Simulation summary

GaSb (space group F-43m), recoiling Sb atom, bonded to 4 Ga, 144-atom cell at 0 K, kicked along [1 0.08 0.09], 55° from pointing at a bonded neighbour, on a line that passes 1.6 Å from the Ga atom 4.8 Å ahead | r2SCAN molecular dynamics (remark: not checked against measurements; the atoms were still rearranging at a trajectory's end; from the kinematics of one head-on collision with a free atom) | minimum H ion energy to give the threshold recoil (for any lasting damage) 384 eV | minimum He ion energy to give the threshold recoil (for any lasting damage) 101 eV | minimum B ion energy to give the threshold recoil (for any lasting damage) 41.7 eV | minimum F ion energy to give the threshold recoil (for any lasting damage) 26.8 eV | minimum Ar ion energy to give the threshold recoil (for any lasting damage) 16.8 eV | minimum As ion energy to give the threshold recoil (for any lasting damage) 13.3 eV